DFT results

Task: estimate the r2SCAN+rVV10 result for MoCl5 adsorbed on Ir(111)-(2×2)-O with 0.25 ML O in fcc hollows (undissociated, 0.98 molecules/nm²) (remark: at best metastable, as a reacted form is lower in r2SCAN+rVV10; a bond of the surface opens).
Answer: shortest bond from adsorbate Cl to surface Ir 2.36 Å, shortest bond from adsorbate Mo to surface O 1.76 Å and largest-magnitude change in Mo-Cl bond length on adsorption (signed) 0.362 Å